{"compound": "Ga2In3As3Sb2", "space_group": "Imm2", "method": "r2SCAN meta-GGA", "enthalpy of formation [eV atom⁻¹]": -0.29}
{"compound": "SnBGe10", "space_group": "P1", "system": "close pair", "method": "r2SCAN+rVV10", "remark": "doubtful: it includes the strain energy of another functional's geometry", "energy change ΔE on forming the pair from isolated defects [eV]": 0.192}
{"compound": "Ga3NP2", "space_group": "Imm2", "system": "(010) surface, 10.9 Å film", "method": "r2SCAN meta-GGA", "ionization energy [eV]": 5.46}
{"compound": "intermetallic La5Pd5Zn2", "space_group": "C2/m", "system": "neutral Zn-site vacancy, 36-atom cell, from the pure elements", "method": "GGA-PBEsol", "defect formation enthalpy ΔHf [eV]": 0.78}
{"compound": "lutetium thallium carbide Lu3TlC", "space_group": "Pm-3m", "system": "Cl incorporated on the C sublattice, 1 in 8", "method": "AM05", "remark": "doubtful: it includes the strain energy of another functional's geometry", "substitution energy E_sub [eV]": -0.15}
{"compound": "intermetallic Sr4HgPb2", "space_group": "R-3m", "system": "In incorporated on the Pb sublattice, 1 in 8", "method": "GGA-PBEsol", "remark": "doubtful", "total spin moment per cell [Bohr magnetons]": 0.257, "largest local spin magnetic moment μ_spin [Bohr magnetons]": 0.046}
{"compound": "Ga2AlN3", "space_group": "P-4m2", "system": "neutral N vacancy (site 1 of 3), 48-atom cell", "method": "r2SCAN meta-GGA", "largest local spin magnetic moment μ_spin [Bohr magnetons]": 0.056}
{"compound": "FePt2Ni", "space_group": "P4/mmm", "system": "Mn substituting for Fe, 1 in 8", "method": "MACE-MPA-0 (machine-learned potential)", "substitution energy E_sub [eV]": -0.43}
{"compound": "intermetallic PtCu2", "space_group": "P-3m1", "method": "PET-OMat-S (machine-learned potential)", "cell volume per atom [Å3/atom]": 13.3}
{"compound": "Ti6Al2P", "space_group": "P-62m", "method": "PBEsol+DMFT", "largest long-lived d-shell local moment in the paramagnetic state [Bohr magnetons]": 0.175, "maximum equal-time d-shell moment [Bohr magnetons]": 1.665, "quasiparticle mass renormalisation": 1.222}
{"compound": "Ga4InAs3Sb2", "space_group": "R3m", "method": "GGA-PBEsol", "density of states N(E) averaged over approximately EF ± 0.2 eV [states/eV per atom]": 0.031}
{"compound": "intermetallic Co5Al", "space_group": "P-62m", "system": "(10-10) slab, 3.7 Å film", "method": "r2SCAN meta-GGA", "density of states N(E) averaged over approximately EF ± 0.2 eV [states/eV per atom]": 0.804, "spin polarization ratio near the Fermi energy [%]": -62.54, "largest local spin magnetic moment μ_spin [Bohr magnetons]": 1.964}